{"compound": "van der Waals stack of 5 WSe2 sheets in the order AbA, BaB, AcA, BaB, AbA", "system": "sites lettered from the bottom, anions in capitals", "method": "rev-vdW-DF2 with spin-orbit coupling", "remark": "not checked against measurements", "CBM energy at 0.56 of the distance from Γ to K, referenced to the top-surface vacuum level [eV]": -4.096, "proportion of the conduction-band-edge state localised in layer 1 from the bottom [%]": 7, "proportion of the conduction-band-edge state localised in layer 2 from the bottom [%]": 29, "proportion of the conduction-band-edge state localised in layer 3 from the bottom [%]": 28, "proportion of the conduction-band-edge state localised in layer 4 from the bottom [%]": 29, "proportion of the conduction-band-edge state localised in layer 5 from the bottom [%]": 7}
{"compound": "a 5-layer stack of BN in Ab Ba Cb Bc Cb stacking", "system": "sites lettered from the bottom, anions in capitals", "method": "r2SCAN+rVV10", "remark": "not checked against measurements", "CBM at M vs. vacuum (top surface) [eV]": -1.300, "proportion of the conduction-band-edge state localised in layer 1 from the bottom [%]": 22, "proportion of the conduction-band-edge state localised in layer 2 from the bottom [%]": 40, "proportion of the conduction-band-edge state localised in layer 3 from the bottom [%]": 26, "proportion of the conduction-band-edge state localised in layer 4 from the bottom [%]": 10, "proportion of the conduction-band-edge state localised in layer 5 from the bottom [%]": 2}
{"compound": "5-layer stack of WS2 in AbA CaC BcB CbC BaB stacking", "system": "sites lettered from the bottom, anions in capitals", "method": "rev-vdW-DF2 with spin-orbit coupling", "remark": "not checked against measurements", "CBM energy at 0.53 of the distance from Γ to K, referenced to the top-surface vacuum level [eV]": -4.403, "proportion of the conduction-band-edge state localised in layer 1 from the bottom [%]": 7, "proportion of the conduction-band-edge state localised in layer 2 from the bottom [%]": 27, "proportion of the conduction-band-edge state localised in layer 3 from the bottom [%]": 51, "proportion of the conduction-band-edge state localised in layer 4 from the bottom [%]": 14, "proportion of the conduction-band-edge state localised in layer 5 from the bottom [%]": 2}
{"compound": "5-layer stack of GaS in AbbA BccB CaaC AbbA BccB stacking", "system": "sites lettered from the bottom, anions in capitals", "method": "r2SCAN+rVV10", "remark": "not checked against measurements", "CBM at M vs. vacuum (top surface) [eV]": -3.925, "proportion of the conduction-band-edge state localised in layer 1 from the bottom [%]": 10, "proportion of the conduction-band-edge state localised in layer 2 from the bottom [%]": 30, "proportion of the conduction-band-edge state localised in layer 3 from the bottom [%]": 34, "proportion of the conduction-band-edge state localised in layer 4 from the bottom [%]": 21, "proportion of the conduction-band-edge state localised in layer 5 from the bottom [%]": 6}
{"compound": "5-layer stack of MoS2 in AbA BcB CaC AbA CaC stacking", "system": "sites lettered from the bottom, anions in capitals", "method": "rev-vdW-DF2 with spin-orbit coupling", "remark": "not checked against measurements", "CBM energy at 0.56 of the distance from Γ to K, referenced to the top-surface vacuum level [eV]": -4.628, "proportion of the conduction-band-edge state localised in layer 1 from the bottom [%]": 30, "proportion of the conduction-band-edge state localised in layer 2 from the bottom [%]": 39, "proportion of the conduction-band-edge state localised in layer 3 from the bottom [%]": 22, "proportion of the conduction-band-edge state localised in layer 4 from the bottom [%]": 7, "proportion of the conduction-band-edge state localised in layer 5 from the bottom [%]": 2}
{"compound": "a 5-layer stack of GaSe in AbbA CaaC AbbA CaaC AbbA stacking", "system": "sites lettered from the bottom, anions in capitals", "method": "HSE06 on r2SCAN+rVV10 geometries", "remark": "not checked against measurements", "vacuum-aligned CBM at the Gamma point (top-side vacuum reference) [eV]": -3.630, "proportion of the conduction-band-edge state localised in layer 1 from the bottom [%]": 13, "proportion of the conduction-band-edge state localised in layer 2 from the bottom [%]": 23, "proportion of the conduction-band-edge state localised in layer 3 from the bottom [%]": 28, "proportion of the conduction-band-edge state localised in layer 4 from the bottom [%]": 23, "proportion of the conduction-band-edge state localised in layer 5 from the bottom [%]": 13}
{"compound": "a 5-layer stack of MoSe2 in AbA CaC AbA CaC AbA stacking", "system": "sites lettered from the bottom, anions in capitals", "method": "HSE06 on r2SCAN+rVV10 geometries", "remark": "not checked against measurements", "CBM energy at 0.56 of the distance from Γ to K, referenced to the top-surface vacuum level [eV]": -3.935, "proportion of the conduction-band-edge state localised in layer 1 from the bottom [%]": 8, "proportion of the conduction-band-edge state localised in layer 2 from the bottom [%]": 27, "proportion of the conduction-band-edge state localised in layer 3 from the bottom [%]": 29, "proportion of the conduction-band-edge state localised in layer 4 from the bottom [%]": 27, "proportion of the conduction-band-edge state localised in layer 5 from the bottom [%]": 8}